DFT results

Calculations on a near-interface V_O at the 4H-SiC(1$\bar{1}$00)/SiO$_2$ interface (a-SiO$_2$ side, 4.4 Å from interface 1, site with 2 Si nearest neighbors) with hybrid DFT (HSE06) (remark: one site in one model; this method missed its lab check) yield an a$_{iso}$ (29Si, atom with the most spin, q = +1) of -1186.6 MHz.